First-principles data

WPt₄Al₃ (P4/mmm)
functional: r2SCAN-L
mean atomic volume: 15 A^3/atom

ZrPdAl (P6₃/mmc)
functional: vdW-DF-C09
DOS within ~0.2 eV of E_F: 0.485 states/eV per atom

MgZnSe2 (R3m), -3.6% biaxial strain in the (0001) plane
functional: WC
calculated direct band gap: 1.563 eV

InGa3AlAs5 (R3m)
functional: r²SCAN
ρ: 5.042 g/cc
mean nearest-neighbour distance: 2.468 Å
lattice constant a: 4.070 Å
lattice parameter c: 49.98 Å
As-site bond length averaged over the 4 nearest neighbours: 2.496 Å

Cs4Na2AsP (P-6m2)
functional: GGA-PBEsol
m_h* (harmonic average over directions): 2.351 mₑ
Voigt–Reuss–Hill shear modulus: 6.70 GPa
polycrystalline Young's modulus (Hill): 16.66 GPa
C11: 27.97 GPa
C12: 10.88 GPa

NiPt2Fe (P4/mmm)
functional: AM05
remark: doubtful: it includes the strain energy of another functional's geometry
energy relative to the composition-weighted average of Ni₃Fe and Pt₃Fe in their Pm-3m forms: -44.14 meV per atom

MgCdSe₂ (Pmn2₁)
functional: B3PW91
mean atomic volume: 26 A^3/atom

Zn₄TeSe₃ (Pm-3m)
functional: PET-OMat-S (machine-learned potential)
polycrystalline longitudinal elastic wave velocity v_l: 3.783 km/s
aggregate shear-wave velocity V_S: 2.116 km/s
Debye temperature derived from elastic moduli: 255.2 K

Pt₂SSe (P-4m2), -3% [110] uniaxial strain
functional: PET-OMAD-S (machine-learned potential)
frequency of the lowest Γ-point optical mode (negative values denote imaginary frequencies): 94.11 1/cm

BeCdGeO₄ (I-4)
functional: r2SCAN+D3(BJ)
remark: doubtful: it includes the strain energy of another functional's geometry
E_form: -2.0 eV/atom

MgCd₂S₂Se (Imm2)
functional: HSE
calculated band-gap energy: 2.4 eV

TiRhSi (P6₃/mmc)
functional: PET-OMAD-S (machine-learned potential)
remark: without LO-TO splitting
ω_max(Γ): 351 1/cm